Simulation summary

At the PBE0-D3(BJ)/SMD//B3LYP-D4 with no outer waters level, the aqueous conversion of [Cu(CHN4)(H2O)4]⁺ (square pyramidal, doublet, ligand bound by 1 ring N) to [Cu(CHN4)(H2O)3]⁺ (square planar, doublet, ligand bound by 1 ring N) (balanced by liquid water; ligand, in any protonation state: tetrazolate) (remark: not checked against measurements) shows a standard-state Gibbs free energy change (25 °C) of 11.9 kJ mol⁻¹.

At the LC-ωPBE-D3(BJ)/SMD//B3LYP-D4 with no outer waters level, the aqueous conversion of [Mn(C3H2O4)(H2O)4] (octahedral, sextet, ligand bound by 2 carboxyl O) to [Mn(C3H2O4)(H2O)5] (octahedral, sextet, ligand bound by 1 carboxyl O) (balanced by liquid water; ligand, in any protonation state: malonate) (remark: not checked against measurements) shows a standard-state Gibbs free energy change (25 °C) of 26.1 kJ mol⁻¹.

At the r2SCAN-D4/SMD//B3LYP-D4 with no outer waters level, the aqueous conversion of [Fe(NH3)3(H2O)3]²⁺ (octahedral, quintet) to [Fe(NH3)3(H2O)2]²⁺ (trigonal bipyramidal, quintet) (balanced by liquid water) (remark: not checked against measurements) shows a standard-state Gibbs free energy change (25 °C) of 8.7 kJ mol⁻¹.

According to r2SCAN-D4/SMD//B3LYP-D4 with no outer waters, the aqueous conversion of [Cd(OH)3(H2O)]⁻ (distorted tetrahedral, singlet) to [Cd(OH)3]⁻ (trigonal planar, singlet) (balanced by liquid water) (remark: not checked against measurements) has a standard-state Gibbs free energy change (25 °C) of 4.2 kJ mol⁻¹.

At the LC-ωPBE-D3(BJ)/SMD//B3LYP-D4 with no outer waters level, the aqueous conversion of [Sn(H2O)5]²⁺ (roughly square pyramidal, singlet) to [Sn(H2O)4]²⁺ (seesaw, singlet) (balanced by liquid water) (remark: not checked against measurements) shows a standard-state Gibbs free energy change (25 °C) of -0.4 kJ mol⁻¹.

At the ωB97M-V/SMD//B3LYP-D4 with no outer waters level, the aqueous conversion of [Mn(HPO4)(H2O)5] (octahedral, sextet, ligand bound by 1 phosphoryl O, protonated at phosphoryl O) to [Mn(HPO4)(H2O)4] (octahedral, sextet, ligand bound by 2 phosphoryl O, protonated at phosphoryl O) (balanced by liquid water; ligand, in any protonation state: phosphate) (remark: not checked against measurements) shows a standard-state Gibbs free energy change (25 °C) of 5.8 kJ mol⁻¹.

At the ωB97M-V/SMD//B3LYP-D4 with no outer waters level, the aqueous conversion of [Ce(HO2)3(H2O)3] (roughly tricapped trigonal prismatic, doublet, ligand bound by 3 O and 3 OH, protonated at coordinated O ×3) to [Ce(HO2)3(H2O)] (capped octahedral, doublet, ligand bound by 3 O and 3 OH, protonated at coordinated O ×3) (balanced by liquid water; ligand, in any protonation state: peroxide) (remark: not checked against measurements) shows a standard-state Gibbs free energy change (25 °C) of 8.8 kJ mol⁻¹.

According to PBE0-D3(BJ)/SMD//B3LYP-D4 with no outer waters, the aqueous conversion of [ZrCl3(H2O)4]⁺ (pentagonal bipyramidal, singlet) to [ZrCl3(H2O)5]⁺ (dodecahedral, singlet) (balanced by liquid water) (remark: not checked against measurements) has a standard-state Gibbs free energy change (25 °C) of 14.7 kJ mol⁻¹.

At the ωB97M-V/SMD//B3LYP-D4 with no outer waters level, the aqueous conversion of [Al(C3H7NO2)(OH)(H2O)4]²⁺ (octahedral, singlet, ligand bound by 1 carboxyl O, protonated at amine N) to [Al(C3H6NO2)(H2O)4]²⁺ (octahedral, singlet, ligand bound by 1 amine N and 1 carboxyl O) (balanced by liquid water; ligand, in any protonation state: L-alaninate) (remark: not checked against measurements) shows a standard-state Gibbs free energy change (25 °C) of -3.6 kJ mol⁻¹.

At the ωB97M-V/SMD//B3LYP-D4 with no outer waters level, the aqueous conversion of [Ge(C2O4)2(H2O)2] (octahedral, singlet, ligand bound by 4 carboxyl O) to [Ge(C2HO4)(C2O4)(OH)(H2O)2] (octahedral, singlet, ligand bound by 3 carboxyl O, protonated at carboxyl O) (balanced by liquid water; ligand, in any protonation state: oxalate) (remark: not checked against measurements) shows a standard-state Gibbs free energy change (25 °C) of 21.1 kJ mol⁻¹.

According to ωB97M-V/SMD//B3LYP-D4 with 12 explicit outer waters and a learned potential's vibrations, the aqueous conversion of [Sn(C2H4O7P2)(H2O)2]²⁻ (seesaw, singlet, ligand bound by 2 phosphoryl O, protonated at alcohol O) to [Sn(C2H4O7P2)]²⁻ (trigonal pyramidal, singlet, ligand bound by 1 alcohol O and 2 phosphoryl O, protonated at phosphoryl O) (balanced by liquid water; ligand, in any protonation state: 1-hydroxyethane-1,1-diphosphonate) (remark: not checked against measurements; unsure by about 10 kJ/mol) has a standard-state Gibbs free energy change (25 °C) of 38.0 kJ mol⁻¹.

At the r2SCAN-D4/SMD//B3LYP-D4 with no outer waters level, the aqueous conversion of [In(C2HO4)(H2O)6]²⁺ (pentagonal bipyramidal, singlet, ligand bound by 1 carboxyl O, protonated at carboxyl O) to [In(C2HO4)(H2O)5]²⁺ (octahedral, singlet, ligand bound by 1 carboxyl O, protonated at carboxyl O) (balanced by liquid water; ligand, in any protonation state: oxalate) (remark: not checked against measurements) shows a standard-state Gibbs free energy change (25 °C) of -14.3 kJ mol⁻¹.

According to ωB97M-V/SMD//B3LYP-D4 with no outer waters, the aqueous conversion of [Cu(C3H5O3)(H2O)4]⁺ (octahedral, doublet, ligand bound by 1 alcohol OH and 1 carboxyl O, protonated at coordinated alcohol O) to [Cu(C3H5O3)(H2O)3]⁺ (square pyramidal, doublet, ligand bound by 1 alcohol OH and 1 carboxyl O, protonated at coordinated alcohol O) (balanced by liquid water; ligand, in any protonation state: L-lactate) (remark: not checked against measurements) has a standard-state Gibbs free energy change (25 °C) of 1.4 kJ mol⁻¹.

According to ωB97M-V/SMD//B3LYP-D4 with no outer waters, the aqueous conversion of [Hg(C2O4)(H2O)3] (distorted square pyramidal, singlet, ligand bound by 2 carboxyl O) to [Hg(C2HO4)(OH)(H2O)] (T-shaped, singlet, ligand bound by 1 carboxyl O, protonated at carboxyl O) (balanced by liquid water; ligand, in any protonation state: oxalate) (remark: not checked against measurements) has a standard-state Gibbs free energy change (25 °C) of 2.3 kJ mol⁻¹.

At the LC-ωPBE-D3(BJ)/SMD//B3LYP-D4 with no outer waters level, the aqueous conversion of [TaO(C4H5O4)(OH)2(H2O)2] (distorted octahedral, singlet, ligand bound by 1 carboxyl O, protonated at carboxyl O) to [Ta(C4H4O4)(OH)3(H2O)] (octahedral, singlet, ligand bound by 2 carboxyl O) (balanced by liquid water; ligand, in any protonation state: succinate) (remark: not checked against measurements) shows a standard-state Gibbs free energy change (25 °C) of -3.2 kJ mol⁻¹.

According to LC-ωPBE-D3(BJ)/SMD//B3LYP-D4 with no outer waters, the aqueous conversion of [Ta(C4H3O6)(OH)3]⁻ (distorted octahedral, singlet, ligand bound by 1 alcohol O and 2 carboxyl O, protonated at alcohol O) to [Ta(C4H4O6)(OH)4]⁻ (octahedral, singlet, ligand bound by 1 alcohol O and 1 carboxyl O, protonated at alcohol O and carboxyl O) (balanced by liquid water; ligand, in any protonation state: L-tartrate) (remark: not checked against measurements) has a standard-state Gibbs free energy change (25 °C) of 21.3 kJ mol⁻¹.

At the ωB97M-V/SMD//B3LYP-D4 with no outer waters level, the aqueous conversion of [FeCl2(H2O)4] (octahedral, quintet) to [FeCl2(H2O)3] (trigonal bipyramidal, quintet) (balanced by liquid water) (remark: not checked against measurements) shows a standard-state Gibbs free energy change (25 °C) of -8.6 kJ mol⁻¹.

At the LC-ωPBE-D3(BJ)/SMD//B3LYP-D4 with no outer waters level, the aqueous conversion of [In(HPO4)(H2O)5]⁺ (octahedral, singlet, ligand bound by 1 phosphoryl O, protonated at phosphoryl O) to [In(HPO4)(H2O)4]⁺ (octahedral, singlet, ligand bound by 2 phosphoryl O, protonated at phosphoryl O) (balanced by liquid water; ligand, in any protonation state: phosphate) (remark: not checked against measurements) shows a standard-state Gibbs free energy change (25 °C) of 11.6 kJ mol⁻¹.

At the PBE0-D3(BJ)/SMD//B3LYP-D4 with no outer waters level, the aqueous conversion of [TiF4(H2O)2]⁻ (octahedral, doublet) to [TiF4(H2O)]⁻ (trigonal bipyramidal, doublet) (balanced by liquid water) (remark: not checked against measurements) shows a standard-state Gibbs free energy change (25 °C) of 6.2 kJ mol⁻¹.

According to ωB97M-V/SMD//B3LYP-D4 with 12 explicit outer waters and a learned potential's vibrations, the aqueous conversion of [Zn(C2H3O2)2(H2O)4] (octahedral, singlet, ligand bound by 2 carboxyl O) to [Zn(C2H3O2)2(H2O)3] (octahedral, singlet, ligand bound by 3 carboxyl O) (balanced by liquid water; ligand, in any protonation state: acetate) (remark: not checked against measurements; unsure by about 10 kJ/mol) has a standard-state Gibbs free energy change (25 °C) of 7.0 kJ mol⁻¹.

According to PBE0-D3(BJ)/SMD//B3LYP-D4 with no outer waters, the aqueous conversion of [Ni(H3SiO4)2(H2O)4] (octahedral, triplet, ligand bound by 1 O and 1 OH, protonated at O ×5 and coordinated O) to [Ni(H3SiO4)2(H2O)3] (octahedral, triplet, ligand bound by 2 O and 1 OH, protonated at O ×5 and coordinated O) (balanced by liquid water; ligand, in any protonation state: silicate) (remark: not checked against measurements) has a standard-state Gibbs free energy change (25 °C) of 10.1 kJ mol⁻¹.

At the r2SCAN-D4/SMD//B3LYP-D4 with no outer waters level, the aqueous conversion of [VOF(OH)(H2O)3]⁺ (distorted octahedral, singlet) to [VOF(OH)(H2O)2]⁺ (trigonal bipyramidal, singlet) (balanced by liquid water) (remark: not checked against measurements) shows a standard-state Gibbs free energy change (25 °C) of 15.5 kJ mol⁻¹.

At the r2SCAN-D4/SMD//B3LYP-D4 with no outer waters level, the aqueous conversion of [Al(C6H8N3O2)(H2O)3]²⁺ (octahedral, singlet, ligand bound by 1 amine N, 1 carboxyl O and 1 ring N, protonated at ring N) to [Al(C6H9N3O2)(OH)(H2O)3]²⁺ (octahedral, singlet, ligand bound by 1 carboxyl O and 1 ring N, protonated at amine N and ring N) (balanced by liquid water; ligand, in any protonation state: L-histidinate) (remark: not checked against measurements) shows a standard-state Gibbs free energy change (25 °C) of 7.8 kJ mol⁻¹.

According to PBE0-D3(BJ)/SMD//B3LYP-D4 with no outer waters, the aqueous conversion of [In(C3H4N2)(H2O)5]³⁺ (octahedral, singlet, ligand bound by 1 ring N, protonated at ring N) to [In(C3H4N2)(H2O)6]³⁺ (pentagonal bipyramidal, singlet, ligand bound by 1 ring N, protonated at ring N) (balanced by liquid water; ligand, in any protonation state: imidazole) (remark: not checked against measurements) has a standard-state Gibbs free energy change (25 °C) of 22.9 kJ mol⁻¹.

At the r2SCAN-D4/SMD//B3LYP-D4 with no outer waters level, the aqueous conversion of [Zn(C4H5O6)(H2O)4]⁺ (octahedral, singlet, ligand bound by 1 alcohol OH and 1 carboxyl O, protonated at alcohol O, carboxyl O and coordinated alcohol O) to [Zn(C4H5O6)(H2O)3]⁺ (trigonal bipyramidal, singlet, ligand bound by 1 alcohol OH and 1 carboxyl O, protonated at alcohol O, carboxyl O and coordinated alcohol O) (balanced by liquid water; ligand, in any protonation state: L-tartrate) (remark: not checked against measurements) shows a standard-state Gibbs free energy change (25 °C) of 20.4 kJ mol⁻¹.

At the r2SCAN-D4/SMD//B3LYP-D4 with no outer waters level, the aqueous conversion of [In(OH)2(H2O)4]⁺ (octahedral, singlet) to [In(OH)2(H2O)5]⁺ (pentagonal bipyramidal, singlet) (balanced by liquid water) (remark: not checked against measurements) shows a standard-state Gibbs free energy change (25 °C) of 11.2 kJ mol⁻¹.

According to ωB97M-V/SMD//B3LYP-D4 with no outer waters, the aqueous conversion of [WO2(C3H2O4)(OH)(H2O)]⁻ (distorted octahedral, singlet, ligand bound by 2 carboxyl O) to [WO2(C3H2O4)(OH)]⁻ (trigonal bipyramidal, singlet, ligand bound by 2 carboxyl O) (balanced by liquid water; ligand, in any protonation state: malonate) (remark: not checked against measurements) has a standard-state Gibbs free energy change (25 °C) of 8.8 kJ mol⁻¹.

According to PBE0-D3(BJ)/SMD//B3LYP-D4 with no outer waters, the aqueous conversion of [Mn(HO2)2(H2O)4]⁺ (octahedral, quintet, ligand bound by 2 O, protonated at O ×2) to [Mn(HO2)2(H2O)3]⁺ (square pyramidal, quintet, ligand bound by 2 O, protonated at O ×2) (balanced by liquid water; ligand, in any protonation state: peroxide) (remark: not checked against measurements) has a standard-state Gibbs free energy change (25 °C) of 11.2 kJ mol⁻¹.

According to r2SCAN-D4/SMD//B3LYP-D4 with no outer waters, the aqueous conversion of [In(C4H4O6)(H2O)4]⁺ (octahedral, singlet, ligand bound by 1 alcohol O and 1 carboxyl O, protonated at alcohol O and carboxyl O) to [In(C4H4O6)(H2O)3]⁺ (octahedral, singlet, ligand bound by 1 alcohol OH and 2 carboxyl O, protonated at alcohol O and coordinated alcohol O) (balanced by liquid water; ligand, in any protonation state: L-tartrate) (remark: not checked against measurements) has a standard-state Gibbs free energy change (25 °C) of 1.7 kJ mol⁻¹.

According to r2SCAN-D4/SMD//B3LYP-D4 with no outer waters, the aqueous conversion of [Si(C6H4NO2)(OH)4]⁻ (octahedral, singlet, ligand bound by 1 carboxyl O and 1 ring N) to [SiO(C6H4NO2)(OH)2]⁻ (tetrahedral, singlet, ligand bound by 1 carboxyl O) (balanced by liquid water; ligand, in any protonation state: picolinate) (remark: not checked against measurements) has a standard-state Gibbs free energy change (25 °C) of 6.4 kJ mol⁻¹.

At the ωB97M-V/SMD//B3LYP-D4 with 12 explicit outer waters and a learned potential's vibrations level, the aqueous conversion of [In(SO4)2(H2O)4]⁻ (octahedral, singlet, ligand bound by 2 sulfuryl O) to [In(SO4)2(H2O)5]⁻ (pentagonal bipyramidal, singlet, ligand bound by 2 sulfuryl O) (balanced by liquid water; ligand, in any protonation state: sulfate) (remark: not checked against measurements; unsure by about 10 kJ/mol) shows a standard-state Gibbs free energy change (25 °C) of 21.0 kJ mol⁻¹.

At the r2SCAN-D4/SMD//B3LYP-D4 with no outer waters level, the aqueous conversion of [TiO(H3SiO4)2(H2O)3] (distorted octahedral, singlet, ligand bound by 2 O, protonated at O ×6) to [Ti(H3SiO4)2(OH)2] (tetrahedral, singlet, ligand bound by 2 O, protonated at O ×6) (balanced by liquid water; ligand, in any protonation state: silicate) (remark: not checked against measurements) shows a standard-state Gibbs free energy change (25 °C) of -17.9 kJ mol⁻¹.